Calculated properties

cubic ZrW (space group Fd-3m) / PET-OMAD-S (machine-learned potential) / lowest optical phonon at the zone centre (negative if imaginary) 115.3 cm⁻¹